First-principles data

Q: What does r²SCAN give for the (113) surface plane of HfPt<sub>5</sub>Si (P4/mmm)?
A: The γ<sub>surf</sub> is 1.7 J/m².

Task: estimate the r²SCAN result for Zr<sub>4</sub>Be<sub>2</sub>Si<sub>2</sub>C<sub>7</sub> (P-3m1).
Answer: ΔH<sub>f</sub> -0.4 eV atom⁻¹

Task: estimate the r²SCAN result for Mn4CoGe3 (P-31m).
Answer: highest magnetic moment on any atom 3.47 μB, saturation magnetic polarisation J<sub>s</sub> 1.53 T, absolute DOS spin polarization at E<sub>F</sub> 11 % and energy of the lowest non-ferromagnetic order relative to the ferromagnetic state 67 meV per magnetic atom

Task: estimate the r²SCAN result for CsThIr<sub>4</sub>Ge<sub>4</sub> (P4mm).
Answer: ΔH<sub>f</sub> -0.5 eV atom⁻¹